Simulation summary

hafnium rhodium silicide HfRhSi (Pnma) | DFT (r2SCAN) | volumetric mass density 10.97 g/cm3 | energy above the convex hull of competing phases -60 meV/atom | cohesive energy of the solid 6.61 eV/atom | total DOS at the Fermi energy 0.64 per eV per atom
LaRhSn2 (Cmcm) | DFT-PBE | V/N 24.0 Å3/atom
Heusler Co2MnSi (Fm-3m) | DFT-PBE | site magnetic moment (max.) 2.89 Bohr magnetons | magnetic polarization J 1.31 T | abs(P(EF)) 100 % | energy gain of the FM state over the most stable alternative spin configuration 135 meV per magnetic atom [measured: ordered moment 3.6 μB (L21, for Mn), saturation magnetisation 1.256 T (L21)]
potassium molybdenum sulfide KMo3S3 (P63/m) | DFT (r2SCAN) | volumetric mass density 4.68 g/cm3 | energy above the convex hull of competing phases -89 meV/atom | cohesive energy of the solid 4.75 eV/atom
silver chloride AgCl3 (P-3m1) | DFT-PBE | magnetization M 0.00 μ_B/atom
calcium nickel manganese oxide CaNiMnO5 (P-1) | r²SCAN+U | magnetization M 0.00 μ_B/atom
Ba2CuO2Cl (R-3m) | r²SCANh | magnetization M 0.00 μ_B/atom
zinc indium sulfide Zn2In2S5 (R3m) | r²SCAN+rVV10 | shear modulus μ 23 GPa | Young's modulus E 62 GPa